Calculated properties

Formula, Functional, Remark, "ΔG_ads (harmonic approximation, 200 °C, 10 Pa) [eV]", "ΔG_ads (harmonic approximation, 300 °C, 10 Pa) [eV]", "ΔG_ads (harmonic approximation, 400 °C, 10 Pa) [eV]"
"surface-bound SiH₃CH₃ on (210)-oriented HfSi (silicon termination, axial lengths b < c < a)", optB88-vdW//rev-vdW-DF2, the same calculation in rev-vdW-DF2 missed its lab check on binding energies, 0.02, 0.27, 0.52